HISS predicts that V_O defect in the interface region of a-Al2O3 on a-InGaZnO4 (5.1 Å into the amorphous Al2O3 from interface 2, total charge +2, reaction: H in the O vacancy + H on a nearby anion → the vacancy + H2) (remark: one path at one site in one model; the products have a lower arrangement; not checked against measurements) has an activation energy for the reverse reaction, Ea,r of 0.14 eV and an EFS − EIS of 1.01 eV.